First-principles data

Q: What does DD-r2SCANH with spin-orbit coupling give for orthorhombic Cd2Li3NbO6 in Fddd?
A: The excess of the smallest direct bandgap over the fundamental bandgap at the DD-r2SCANH level is 0.00 eV.

Q: What does DD-r2SCANH with spin-orbit coupling give for tetragonal Ge4N6Sr11 in P4/nbm?
A: The excess of the smallest direct bandgap over the fundamental bandgap at the DD-r2SCANH level is 0.00 eV.

Q: What does DD-r2SCANH with spin-orbit coupling give for Zn3TeS2 in Cc?
A: The excess of the smallest direct bandgap over the fundamental bandgap at the DD-r2SCANH level is 0.00 eV.

Task: estimate the DD-r2SCANH with spin-orbit coupling result for monoclinic PSeSi in C2.
Answer: excess of the smallest direct bandgap over the fundamental bandgap at the DD-r2SCANH level 0.18 eV

Task: estimate the DD-r2SCANH with spin-orbit coupling result for tetragonal ordered Mg0.25Cd0.5Zn0.25S in I-4.
Answer: excess of the smallest direct bandgap over the fundamental bandgap at the DD-r2SCANH level 0.00 eV

Q: What does DD-r2SCANH with spin-orbit coupling give for tetragonal Ba2FO3Y in P4/nmm?
A: The excess of the smallest direct bandgap over the fundamental bandgap at the DD-r2SCANH level is 0.00 eV.

Task: estimate the DD-r2SCANH with spin-orbit coupling result for tetragonal InSe2Tl in I-42d.
Answer: excess of the smallest direct bandgap over the fundamental bandgap at the DD-r2SCANH level 0.21 eV

Q: What does DD-r2SCANH with spin-orbit coupling give for orthorhombic Be3O4Pb in Ama2?
A: The excess of the smallest direct bandgap over the fundamental bandgap at the DD-r2SCANH level is 0.09 eV.

Task: estimate the DD-r2SCANH with spin-orbit coupling result for TlSbF6 in R-3.
Answer: excess of the smallest direct bandgap over the fundamental bandgap at the DD-r2SCANH level 0.21 eV

Q: What does DD-r2SCANH with spin-orbit coupling give for tetragonal LiNaO4W in P4122?
A: The excess of the smallest direct bandgap over the fundamental bandgap at the DD-r2SCANH level is 0.00 eV.

Q: What does DD-r2SCANH with spin-orbit coupling give for trigonal Mg3Se2Te in P-3m1?
A: The excess of the smallest direct bandgap over the fundamental bandgap at the DD-r2SCANH level is 0.99 eV.

Task: estimate the DD-r2SCANH with spin-orbit coupling result for monoclinic In2MgN4Sn in Pc.
Answer: excess of the smallest direct bandgap over the fundamental bandgap at the DD-r2SCANH level 0.00 eV

Task: estimate the DD-r2SCANH result for LiAlP2S6 in C2.
Answer: excess of the smallest direct bandgap over the fundamental bandgap at the DD-r2SCANH level 0.00 eV

Task: estimate the DD-r2SCANH with spin-orbit coupling result for ZrWTeO8 in C2.
Answer: excess of the smallest direct bandgap over the fundamental bandgap at the DD-r2SCANH level 0.16 eV

Task: estimate the DD-r2SCANH with spin-orbit coupling result for monoclinic Se3SnSr2 in C2/c.
Answer: excess of the smallest direct bandgap over the fundamental bandgap at the DD-r2SCANH level 0.00 eV

Q: What does DD-r2SCANH with spin-orbit coupling give for monoclinic Cu3Ir8Li4Sb4Sc3Sn6Zr7 in Cm?
A: The excess of the smallest direct bandgap over the fundamental bandgap at the DD-r2SCANH level is 0.03 eV.

Task: estimate the DD-r2SCANH with spin-orbit coupling result for rhombohedral O13Sc2Zr5 in R3.
Answer: excess of the smallest direct bandgap over the fundamental bandgap at the DD-r2SCANH level 0.11 eV

Task: estimate the DD-r2SCANH result for beta-N4Si3 in P63/m.
Answer: excess of the smallest direct bandgap over the fundamental bandgap at the DD-r2SCANH level 0.25 eV

Q: What does DD-r2SCANH give for rhombohedral Be3O8P2 in R3?
A: The excess of the smallest direct bandgap over the fundamental bandgap at the DD-r2SCANH level is 0.00 eV.

Task: estimate the DD-r2SCANH with spin-orbit coupling result for orthorhombic PbSc2Se4 in Pnma.
Answer: excess of the smallest direct bandgap over the fundamental bandgap at the DD-r2SCANH level 0.33 eV

Q: What does DD-r2SCANH with spin-orbit coupling give for NaZr2N3 in Immm?
A: The excess of the smallest direct bandgap over the fundamental bandgap at the DD-r2SCANH level is 0.23 eV.

Q: What does DD-r2SCANH with spin-orbit coupling give for rhombohedral Bi2S3 in R-3m?
A: The excess of the smallest direct bandgap over the fundamental bandgap at the DD-r2SCANH level is 0.11 eV.

Task: estimate the DD-r2SCANH with spin-orbit coupling result for monoclinic Al3NbO12P2 in P2/c.
Answer: excess of the smallest direct bandgap over the fundamental bandgap at the DD-r2SCANH level 0.08 eV

Task: estimate the DD-r2SCANH with spin-orbit coupling result for monoclinic N2OZr2 in C2/m.
Answer: excess of the smallest direct bandgap over the fundamental bandgap at the DD-r2SCANH level 0.26 eV